{"formula": "rhombohedral NaBS2 (sodium metathioborate)", "sg": "R-3c", "case": "S antisite on the B site (S_B), in the growth that favours it most", "xc": "r2SCAN with HSE06 band edges", "midgap formation energy [eV]": 1.20}
{"formula": "orthorhombic ordered W0.5Mo0.5S2", "sg": "Amm2", "case": "Nb dopant on a Mo site (Nb_Mo)", "xc": "HSE06", "(−1/0) thermodynamic transition level above the valence band edge [eV]": 0.10, "(−1/0) thermodynamic transition level below the conduction band edge [eV]": 1.43}
{"formula": "monoclinic Mg4SnSe6", "sg": "Cc", "case": "Sn antisite on the Mg site (Sn_Mg), site 4a at 0.13 0.1 0.79", "xc": "r2SCAN+rVV10 with HSE06 band edges", "remark": "further charges may be stable", "zero-phonon line for electron capture in charge state +1 [eV]": 1.63, "structural relaxation energy after a defect of charge +1 captures an electron [eV]": 0.51, "average phonon energy for electron capture in charge state +1 [meV]": 22, "lower limit of the Huang-Rhys parameter for electron capture at q = +1": 22.7, "classical electron capture barrier for charge state +1 [eV]": 0.62, "PL peak position for radiative electron capture by the +1 charge state [eV]": 1.12}
{"formula": "orthorhombic iron tetraboride", "case": "(100)-oriented surface, a half layer of Fe termination above B", "xc": "r2SCAN", "outward displacement of the outermost Fe atoms relative to the slab centre [Å]": -0.17}
{"formula": "orthorhombic Ca2ZrS4", "sg": "Pbam", "case": "(010)-oriented surface, S termination above Ca", "xc": "r2SCAN", "surface energy σ [J/m2]": 0.71}
{"formula": "monoclinic BaMoO3(SeO3)", "sg": "P21/c", "case": "K dopant on a Ba site (K_Ba)", "xc": "r2SCAN with HSE06 band edges", "emission linewidth at 300 K for electron capture by the 0 charge state [eV]": 0.72}
{"formula": "RhAl0.233In0.767", "sg": "Pm-3m", "case": "random alloy", "xc": "r2SCAN", "heat of formation [eV/atom]": -0.63}
{"formula": "3R-CuRhO2", "case": "Zn dopant on a Cu site (Zn_Cu), in the growth that favours it most", "xc": "r2SCAN with HSE06 band edges", "remark": "further charges may be stable", "midgap formation energy [eV]": 1.42}